SnPtS4 (P2/m), sheet, 2 layers by HSE06@PBE → valence band maximum below the vacuum level 6.67 eV